Simulation summary

Q: What does r2SCAN give for Ga3AlO6 (space group R3)?
A: The directional harmonic mean hole mass ⟨1/m_h*⟩⁻¹ is 1.492 m_0.

Task: estimate the PW91 result for Na4SSe (space group Amm2).
Answer: directional harmonic mean hole mass ⟨1/m_h*⟩⁻¹ 0.491 m_0

Q: What does PBE+D3(BJ) give for monoclinic In₃Se₂S (space group Cm, No. 8)?
A: The directional harmonic mean hole mass ⟨1/m_h*⟩⁻¹ is 0.153 m_0.

Q: What does PBEsol give for rhombohedral Cu₃AsSe₃ (space group R3c, No. 161) (remark: doubtful: the gap is so narrow that the bands may be inverted)?
A: The directional harmonic mean hole mass ⟨1/m_h*⟩⁻¹ is 1.136 m_0.

Q: What does PBEsol give for Ba2AlNbO6 (space group Fm-3m) (remark: doubtful)?
A: The directional harmonic mean hole mass ⟨1/m_h*⟩⁻¹ is 1.196 m_0.

Task: estimate the PBEsol result for orthorhombic Ge₂Si (space group Imma, No. 74).
Answer: directional harmonic mean hole mass ⟨1/m_h*⟩⁻¹ 0.111 m_0

Task: estimate the PBEsol result for rock-salt magnesium oxide.
Answer: directional harmonic mean hole mass ⟨1/m_h*⟩⁻¹ 0.840 m_0

Task: estimate the GLLB-SC result for zinc-blende aluminum arsenide (space group F4̄3m, No. 216) ((001) in-plane biaxial strain of +0.5%).
Answer: directional harmonic mean hole mass ⟨1/m_h*⟩⁻¹ 0.275 m_0

Q: What does LAK give for orthorhombic AlBAs₂ (space group I2₁2₁2₁, No. 24)?
A: The directional harmonic mean hole mass ⟨1/m_h*⟩⁻¹ is 0.352 m_0.

Q: What does WC give for trigonal ZnCdMgSe₃ (space group P3m1, No. 156)?
A: The directional harmonic mean hole mass ⟨1/m_h*⟩⁻¹ is 0.293 m_0.

Q: What does PBE give for Zr2SnSiO8 (space group I-4m2)?
A: The directional harmonic mean hole mass ⟨1/m_h*⟩⁻¹ is 3.528 m_0.

Task: estimate the PBEsol result for KN3 (space group P4/mmm).
Answer: directional harmonic mean hole mass ⟨1/m_h*⟩⁻¹ 1.958 m_0, single-crystal elastic constant C11 39.48 GPa, single-crystal elastic constant C12 5.55 GPa, single-crystal elastic constant C13 10.66 GPa and single-crystal elastic constant C33 91.07 GPa

Q: What does LDA give for monoclinic ordered Sn₀.₂₅Ge₀.₇₅Se (space group Pm, No. 6) ((001) in-plane biaxial strain of +3%)?
A: The directional harmonic mean hole mass ⟨1/m_h*⟩⁻¹ is 0.539 m_0, the strain energy per atom is 12.40 meV atom⁻¹ and the mean in-plane stress (negative in compression) is 2.696 GPa.

Task: estimate the GLLB-SC result for HgZn3S2Se2 (space group Amm2) (+2% biaxial strain in the (010) plane).
Answer: directional harmonic mean hole mass ⟨1/m_h*⟩⁻¹ 0.279 m_0

Task: estimate the SCAN result for Mg2PCl (space group P3m1) (remark: doubtful).
Answer: directional harmonic mean hole mass ⟨1/m_h*⟩⁻¹ 0.441 m_0

Q: What does PBEsol give for 4H-germanium carbide ((0001)-plane biaxial strain: +2%, cell clamped out of plane)?
A: The directional harmonic mean hole mass ⟨1/m_h*⟩⁻¹ is 0.389 m_0, the strain energy per atom is 13.62 meV atom⁻¹ and the mean in-plane stress (negative in compression) is 9.057 GPa.

Task: estimate the LDA result for NaLiNb2O6 (space group R3) (-3% uniaxial strain along [0001]).
Answer: directional harmonic mean hole mass ⟨1/m_h*⟩⁻¹ 2.914 m_0

Q: What does PBE give for Al2B3N4P (space group Imm2) (+1.12% shear strain between [001] and [100]) (remark: doubtful)?
A: The directional harmonic mean hole mass ⟨1/m_h*⟩⁻¹ is 0.417 m_0.

Q: What does r2SCAN give for tetragonal Sn₂CaPbO₆ (space group P4/mmm, No. 123) (remark: doubtful)?
A: The directional harmonic mean hole mass ⟨1/m_h*⟩⁻¹ is 1.712 m_0.

Q: What does rSCAN give for monoclinic ordered Ta₀.₇₅Nb₀.₂₅NO (space group Cm, No. 8) (remark: doubtful)?
A: The directional harmonic mean hole mass ⟨1/m_h*⟩⁻¹ is 1.153 m_0.

Q: What does revTPSS give for rhombohedral silver tantalate (space group R3̄c, No. 167) (+1.5% [0001] uniaxial strain, lateral dimensions fixed)?
A: The directional harmonic mean hole mass ⟨1/m_h*⟩⁻¹ is 1.619 m_0, the strain energy per atom is 1.818 meV atom⁻¹ and the tension-positive uniaxial stress is 3.909 GPa.

Task: estimate the PBE result for triclinic MoTe₄Br (space group P1̄, No. 2) (under 2 GPa pressure) (remark: doubtful).
Answer: directional harmonic mean hole mass ⟨1/m_h*⟩⁻¹ 0.684 m_0

Task: estimate the LDA result for monoclinic ordered Ga₀.₇₅Al₀.₂₅N (space group C2/m, No. 12) (remark: doubtful).
Answer: directional harmonic mean hole mass ⟨1/m_h*⟩⁻¹ 0.770 m_0

Task: estimate the PBE result for trigonal MoZrCaO₆ (space group P312, No. 149) (remark: doubtful).
Answer: directional harmonic mean hole mass ⟨1/m_h*⟩⁻¹ 3.851 m_0

Q: What does PBEsol give for monoclinic Ga₅InN₆ (space group Cm, No. 8) ((001)-plane biaxial strain: +1%, cell clamped out of plane)?
A: The directional harmonic mean hole mass ⟨1/m_h*⟩⁻¹ is 0.366 m_0, the strain energy per atom is 2.846 meV atom⁻¹ and the mean in-plane stress (negative in compression) is 3.917 GPa.

Task: estimate the PBEsol result for MgCd2ZnS4 (space group Cm) (on the lattice of MgCd2ZnSe4).
Answer: directional harmonic mean hole mass ⟨1/m_h*⟩⁻¹ 0.367 m_0

Task: estimate the r2SCAN result for rhombohedral ordered Sc₀.₅In₀.₂₅Al₀.₂₅N (space group R3m, No. 160) (ordered, space group R3m, 30% unlike pairs).
Answer: directional harmonic mean hole mass ⟨1/m_h*⟩⁻¹ 0.656 m_0

Task: estimate the PBEsol result for rhombohedral AuNaC₂N₂ (space group R3̄, No. 148) ((0001) in-plane biaxial strain of +0.5%) (remark: doubtful).
Answer: directional harmonic mean hole mass ⟨1/m_h*⟩⁻¹ 0.342 m_0

Q: What does r2SCAN give for cristobalite-like boron phosphate (remark: doubtful)?
A: The directional harmonic mean hole mass ⟨1/m_h*⟩⁻¹ is 3.645 m_0.

Q: What does optB86b-vdW give for cubic perovskite barium titanate (remark: doubtful)?
A: The directional harmonic mean hole mass ⟨1/m_h*⟩⁻¹ is 1.121 m_0.

Task: estimate the PBEsol result for orthorhombic TiSnPb₂S₆ (space group Amm2, No. 38) (under 1 GPa pressure) (remark: doubtful).
Answer: directional harmonic mean hole mass ⟨1/m_h*⟩⁻¹ 0.681 m_0

Q: What does PW91 give for monoclinic Al₃In₂Sc₂N₇ (space group Cm, No. 8)?
A: The directional harmonic mean hole mass ⟨1/m_h*⟩⁻¹ is 0.527 m_0.